DFT results

| formula | case | method | remark | ETS relative to the separated reactants [eV] | surface reaction barrier starting from the adsorbed state [eV] | increase in TS energy caused by the inhibitor, relative to the uninhibited surface, each at its best site [eV] |
|---|---|---|---|---|---|---|
| clean Ru(0001) | reaction Hf(NMe2)4 → C8H23HfN4* + H* (by C-H scission; Hf(NMe2)4 = tetrakis(dimethylamido)hafnium) at a full inhibitor layer of butylsilane (bound by SiH3(nBu) → SiC4H10* + H2; 6.3 per nm²), less one molecule per cell,, 1.57 nm² supercell | optB88-vdW//r2SCAN+rVV10 | not checked against measurements; a surface atom is drawn up, over an unknown barrier; from a constrained structure, not a true saddle; the reference layer relaxed to a lower form | 4.94 | 5.77 | 7.66 |